* clean (110) surface of molybdenum, reaction C2H3O* → CH3* + CO* at a full inhibitor layer of acetic acid (bound by AcOH → C2H3O* + O* + ½ H2; 3.9 per nm²), lateral cell area: 1.54 nm²: r²SCAN+rVV10 (remark: this method missed its lab check on layers' densities and losses; the products may lie far above their lowest places) reaction energy before product desorption 0.98 eV
* the reaction AlCl3F* → AlCl2F* + Cl* on Al-terminated γ-TiAl(110): optB88-vdW//rev-vdW-DF2 (remark: this method puts whole depositions too far uphill) reaction energy for separately adsorbed reactants and products -0.19 eV
* CCC(CH3)CO* + O* → CCC(CH2)CO* + OH* step on the (10-15) surface of Ru: r²SCAN+rVV10//rev-vdW-DF2 (remark: not checked against measurements) reaction energy for separately adsorbed reactants and products 0.34 eV
* glassy Al2O3, reaction Al-O + HF → Al-F + H-O of one molecule with one Al-O bond, bond selected as typical, Al–O distance 1.74 Å, first shell of 4 O for the attacked Al and 3 Al for the leaving O, Al–O–Al angles involving the bond 114°, 116°: r²SCAN+rVV10 (remark: this method missed its lab check on reaction energies; a learned potential made the glass; other bonds change too; the search is unsure in glasses with a metal; the molecule splits at another bond first; the attacked bond doesn't fully break) energy of reaction from the separated gas molecule and glass, negative when energetically favored 0.34 eV
* the reaction cyclo[CH(O)CHCHCHCH]* + O* → cyclo[CCHCH(O)CHCH]* + OH* on Ir(211): RPBE//rev-vdW-DF2 (remark: not checked against measurements) reaction energy for separately adsorbed reactants and products 0.78 eV
* cyclo[CH(SiCl)CHCHCHCH]* -> cyclo[CH(Si)CHCHCHCH]* + Cl* on Si-terminated TaSi2(10-12): r²SCAN+rVV10//rev-vdW-DF2 (remark: not checked against measurements) reaction energy for separately adsorbed reactants and products -0.53 eV
* carbon-doped oxide (SiCOH) with one CH3 per Si (amorphous Si22C22O33H66 model), reaction Si-O + H2O → Si-OH + H-O of one molecule with one Si-O bond, attack at the Si of one SiO3C1 unit, 1.62 Å bond taken as typical, leaving O shared by 2 Si with a bridging angle of 168°: r²SCAN+rVV10 (remark: this method missed its lab check on reaction energies; the glass is a bond-switching model) energy of reaction from the separated gas molecule and glass, negative when energetically favored -0.18 eV
* the reaction Ru(Cp)* → Ru(cyclo[CCHCHCHCH])* + H* on Ru/Si-terminated CsCl-type RuSi(110): RPBE//rev-vdW-DF2 (remark: this method puts whole depositions too far uphill) reaction energy for separately adsorbed reactants and products 0.98 eV
* decomposition of chemisorbed or physisorbed NH2 to surface-bound NH and H on Co/Si-terminated CoSi2(110): optB88-vdW//rev-vdW-DF2 (remark: not checked against measurements) reaction energy for separately adsorbed reactants and products 0.08 eV
* reaction CH2C* → CH2* + C* on Si-terminated ZrSi2(021) (axes c < a < b): optB88-vdW//rev-vdW-DF2 (remark: not checked against measurements) reaction energy for separately adsorbed reactants and products -0.37 eV
* the reaction SiCl2F* → SiClF* + Cl* on Si-terminated C54-TiSi2(111): RPBE//rev-vdW-DF2 (remark: not checked against measurements) reaction energy for separately adsorbed reactants and products 0.16 eV
* CH3CH* -> CH2CH* + H* on IrSi(011) with Si termination, in the b < a < c setting: RPBE//rev-vdW-DF2 (remark: not checked against measurements) reaction energy for separately adsorbed reactants and products 0.20 eV
* step Cu(P(CH3)3)* → Cu* + P(CH3)3* on the Al-terminated θ-CuAl2(001) surface: r²SCAN+rVV10//rev-vdW-DF2 (remark: this method puts whole depositions too far uphill; the surface itself rearranges) reaction energy for separately adsorbed reactants and products 0.49 eV
* otherwise adsorbate-free Si(001)-(2×1) slab containing rebonded SB steps, reaction Cl* + H* → HCl(g) (recombinative desorption) at the two atoms of the upper terrace's last dimer (Si-Cl and Si-H), 4.73 nm² slab cell: r²SCAN+rVV10 (remark: not checked against measurements; a structure isn't fully relaxed; the steps were kept buckled, though a level form with spins is lower in some methods) surface reaction energy excluding product desorption 2.72 eV
* breakup of adsorbed Al(CH3CH(CH2)CH3)Cl into surface-bound AlCl and CH3CH(CH2)CH3 fragments on the Al/Ni-terminated (110) face of NiAl: optB88-vdW//rev-vdW-DF2 (remark: this method puts whole depositions too far uphill) reaction energy for separately adsorbed reactants and products 0.66 eV
* CH2NC(CH3)NC dissociation into CH3CNCH2 and CN on the Ni-terminated (100) surface of δ-Ni2Si (lattice axes b < a < c): r²SCAN+rVV10//rev-vdW-DF2 (remark: not checked against measurements) reaction energy for separately adsorbed reactants and products -0.54 eV
* methylated a-SiO2 representing SiOCH, with surface densities of 2.8 nm⁻² for Si-CH3 and 1.4 nm⁻² for OH, reaction O-H* + Ru(EtCp)(NC4H4) → O-Ru(EtCp)* + pyrrole (Ru(EtCp)(NC4H4) = (ethylcyclopentadienyl)(pyrrolyl)ruthenium) at a full inhibitor layer of acetic acid (bound by AcOH + OH* → C2H3O2* + H2O; 0.7 per nm²), lateral cell area: 1.45 nm²: ωB97M-V//r²SCAN+rVV10 (remark: not checked against measurements; one patch of a glass that a learned potential made; the slab may have a lower form) E(adsorbed products) − E(separated reactants) 0.57 eV, overall energy change of reaction from isolated reactants to isolated products 1.43 eV
* clean (111) surface of copper, reaction BuNH2 → C4H10N* + H* (by C-H scission; BuNH2 = butylamine), lateral cell area: 0.88 nm²: rev-vdW-DF2//r²SCAN+rVV10 (remark: not checked against measurements; the product is barely a minimum) E(adsorbed products) − E(separated reactants) 0.23 eV
* reaction Rh(cod)* + O* → Rh(cyclo[CH2CH2CHCHCH2CHCHCH])* + OH* on Rh(211), cod: 1,5-cyclooctadiene: rev-vdW-DF2 (remark: this method puts whole depositions too far uphill) reaction energy for separately adsorbed reactants and products -0.34 eV
* clean (110) surface of tungsten, reaction [C2H5O]* + Hf(MeCp)2Me(OMe) → Me* + [C2H5O]Hf(MeCp)2(OMe) (Hf(MeCp)2Me(OMe) = methoxo(methyl)bis(methylcyclopentadienyl)hafnium) at a full inhibitor layer of ethanol (bound by EtOH → C2H5O* + ½ H2; 6.7 per nm²), lateral cell area: 1.48 nm²: r²SCAN+rVV10 (remark: not checked against measurements; the separated products may be too high) overall energy change of reaction from isolated reactants to isolated products 0.03 eV
* splitting of chemisorbed AlFI into adsorbed AlF and an iodine adatom on Al-terminated Al3Ti(110): r²SCAN+rVV10//rev-vdW-DF2 (remark: this method puts whole depositions too far uphill) reaction energy for separately adsorbed reactants and products 0.34 eV
* fragmentation of surface-bound Mo(NH)(CO)3 into surface-bound Mo(CO)3 and NH on the (001) face of beta-Mo2N terminated by molybdenum and nitrogen: optB88-vdW//rev-vdW-DF2 (remark: this method puts whole depositions too far uphill) reaction energy for separately adsorbed reactants and products 0.12 eV
* reaction Mo(PF3)6* → Mo(PF3)5* + PF3* on Si-terminated tetragonal MoSi2(112) precovered with 15.7 Si per nm², simulation cell of 1.65 nm² in the surface plane: r²SCAN+rVV10//rev-vdW-DF2 (remark: this method puts whole depositions too far uphill; the surface itself rearranges; the layer rearranges into a lower form than its reference; the search may have missed a lower arrangement of the layer; the layer is metastable) reaction energy for separately adsorbed reactants and products -0.61 eV
* reaction Al(EtCp)* → Al* + (EtCp)* on Al-terminated RuAl(100): optB88-vdW//rev-vdW-DF2 (remark: this method puts whole depositions too far uphill) reaction energy for separately adsorbed reactants and products -0.35 eV
* dissociation of cyclo[C(CH3)CH2CH2CH2CH]* into cyclo[C(CH3)CH2CH2CHCH]* and H* on the Si-terminated PtSi(011) surface (axes b < a < c): rev-vdW-DF2 (remark: not checked against measurements) reaction energy for separately adsorbed reactants and products -0.11 eV
* amorphous HfO2 film surface with an areal OH density of 6.7/nm², reaction [C2H3O2]* + HfCp2Cl2 → Cl* + [C2H3O2]Hf(C5H5)2Cl* (HfCp2Cl2 = dichlorobis(cyclopentadienyl)hafnium) at a full inhibitor layer of acetic acid (bound by AcOH + OH* → C2H3O2* + H2O; 6.7 per nm²), less one molecule per cell,, lateral cell area: 1.19 nm²: ωB97M-V//r²SCAN+rVV10 (remark: not checked against measurements; one patch of a glass that a learned potential made) E(adsorbed products) − E(separated reactants) 0.05 eV
* bare TiN(100), reaction AlMe2(OiPr) → AlMe(OiPr)* + Me* (AlMe2(OiPr) = isopropoxodimethylaluminium), 1.16 nm² cell: rev-vdW-DF2//r²SCAN+rVV10 (remark: not checked against measurements) E(adsorbed products) − E(separated reactants) -1.07 eV
* reaction NbCp(CO)* → Nb(CO)* + (Cp)* on Si-terminated NbSi2(10-12): rev-vdW-DF2 (remark: this method puts whole depositions too far uphill; the surface itself rearranges) reaction energy for separately adsorbed reactants and products 1.43 eV
* glassy In2O3, reaction In-O + H2O → In-OH + H-O of one molecule with one In-O bond, single reaction site picked for a low TS: breaking bond 2.02 Å, first shell of attacked In 6 O, first shell of leaving O 3 In, angles to the bond at leaving atom 98° and 138°: rev-vdW-DF2 on r²SCAN+rVV10 geometries (remark: the same calculation in r2SCAN+rVV10 missed its lab check on reaction energies; a learned potential made the glass; other bonds change too; the search is unsure in glasses with a metal; the attacked bond doesn't fully break) energy of reaction from the separated gas molecule and glass, negative when energetically favored -0.27 eV
* Si40O40N18C10H14 model of amorphous SiOCN with 11 at.% hydrogen, reaction Si-O + H2O → Si-OH + H-O of one molecule with one Si-O bond, minimum encountered when sampling such bonds: PBE0-D3(BJ) on r²SCAN+rVV10 geometries (remark: the same calculation in r2SCAN+rVV10 missed its lab check on reaction energies; the glass is a bond-switching model) energy of reaction from the separated gas molecule and glass, negative when energetically favored -1.18 eV
* elementary step SiO* → O* + Si* on the Si-terminated NiSi2(111) slab: RPBE//rev-vdW-DF2 (remark: not checked against measurements) reaction energy for separately adsorbed reactants and products 0.88 eV
* m-ZrO2(-111) surface hydroxylated with 4.5 bridge-bonded OH per nm², reaction O-H* + BCl3 → O-BCl2* + HCl (first ligand exchange), 1.33 nm² slab cell: rev-vdW-DF2//r²SCAN+rVV10 (remark: not checked against measurements; other bonds change too) reaction energy after desorption of the gaseous product, relative to the separated reactants -2.16 eV, E_rxn with the gaseous product still adsorbed, relative to the separated reactants -2.65 eV, E_des of the gaseous product 0.49 eV